Calculated properties

Formula  Space group  Case  Method  Result
Cs2SnCl4Br2  C2/m  -  DFT (LDA)  mean electron effective mass 0.59 m_e
Mg2Pd3Si  R-3m  -  SevenNet-l3i5 (machine-learned potential)  formation energy -0.7 eV/atom
InZnMg$_2$  Cmmm, no. 65  -  DFT-PBEsol  mean Fermi velocity 10.91 10⁵ m/s; shear modulus (Hill average) 19.75 GPa; Young's modulus (Hill average) 52.20 GPa; Drude plasma energy (mean over directions) 8.956 eV; resistivity times mean free path, ρλ (mean over directions) 8.149 10⁻¹⁶ Ω m²; Poisson's ratio (Hill average) 0.321
Al$_3$NP$_2$  P3m1, no. 156  pressurized to 20 GPa  DFT-PBEsol  lowest optical phonon at the zone centre (negative if imaginary) 28.23 cm⁻¹
Ga4N3As  P3m1  -  PET-MAD-S 1.6 (machine-learned potential)  volume 14 Å³/atom
AlGa$_2$P$_2$As  Cm, no. 8  -  DFT-HSE06  calculated smallest direct gap 2.272 eV
1T-TiTe2  P-3m1  -  MVS  density of states within about 0.4 eV of the Fermi level 0.448 states/eV per atom
Nb$_3$TiC$_2$  P3m1, no. 156  -  DFT-PBEsol  volume 14 Å³/atom